Simulation summary

Crystal & Space group & System & Functional & Remark & Calculated band gap [eV] & experiment \\
\hline
InGaAl2Sb4 & P-4m2, #115 & - & HSE06 hybrid DFT & - & 1.14 & - \\
BeCu$_{2}$GeTe$_{4}$ & I$\bar{4}$2m & cell parameters taken from BeCu$_{2}$SiTe$_{4}$ & HSE06 hybrid DFT & doubtful & 0.35 & - \\
Sr$_{4}$AsBiO & I4mm & cell parameters taken from Sr$_{4}$PBiO & optPBE-vdW & - & 1.15 & - \\
CdHgZnSe3 & Imm2 & - & WC & doubtful: the gap is so narrow that the bands may be crossed or inverted & 0.05 & - \\
RbCu$_{3}$TeSe & P3m1 & - & HSE06 hybrid DFT & - & 2.39 & - \\
CoPd$_{3}$ & P4/mmm & +2% (001) biaxial strain, out-of-plane dimension fixed & HSE06 hybrid DFT & - & 0.00 & - \\
D022 tantalum trialuminide & I4/mmm & - & r2SCAN-L & - & 0.00 & band gap 0 eV (metallic, no gap) \\
Pb$_{3}$Ge$_{2}$SeTe$_{4}$ & R3m & - & r2SCAN0 & - & 1.45 & - \\
NbMoGe2 & Imm2 & - & r2SCAN meta-GGA & - & 0.00 & - \\
Ca$_{2}$Ag$_{3}$Ga & Cm & - & r2SCAN meta-GGA & - & 0.00 & - \\
ScAgCr$_{2}$O$_{8}$ & I$\bar{4}$m2 & at 5 gigapascals & M06 & - & 2.59 & - \\
HfTe2 & P63mc & +2% biaxial strain in the (0001) plane, other dimensions held & r2SCAN+rVV10 & doubtful: the gap is so narrow that the bands may be crossed or inverted & 0.10 & - \\
SrPdGe$_{3}$ & I4mm & - & HSE06 hybrid DFT & - & 0.00 & band gap 0 eV (BaNiSn3 type, a metal, no gap) \\
CdZn$_{3}$Se$_{3}$Te & Pmm2 & - & HISS+SOC & - & 1.94 & - \\
InGa3TeSeS2 & Cm & - & HSE06+D3(BJ) & - & 1.37 & - \\
ordered K$_{0.2}$Na$_{0.8}$F & R$\bar{3}$m & - & DD-r2SCANH+SOC & - & 12.59 & - \\
InAlBSb3 & Cm & - & HISS & - & 0.00 & - \\
InGa3As4 & R3m & - & TPSS & doubtful: the gap is so narrow that the bands may be crossed or inverted & 0.06 & In0.25Ga0.75As (alloy, F-43m): band gap 1.18 eV (film, strained on GaAs, optical measurement) \\
LiHfRhPb & F$\bar{4}$3m & - & DD-r2SCANH & - & 1.53 & - \\
Ca$_{2}$MgPd$_{2}$ & Immm & biaxially strained by +2.4% in the (001) plane & HSEsol & - & 0.00 & - \\
Li$_{2}$Ga$_{2}$Se$_{3}$Te & C2 & biaxially strained by -2% in the (010) plane & HSE06 hybrid DFT & - & 2.96 & - \\
yttrium orthoaluminate & Pmc2$_{1}$ & - & GW (G0W0@HSE06) & - & 6.92 & - \\
K3Zn2F7 & I4/mmm & +2.4% biaxial strain in the (100) plane & DFT (PBEsol) & - & 3.92 & - \\
Mg2Ga2O5 & R3m & - & HSE12 & - & 4.69 & - \\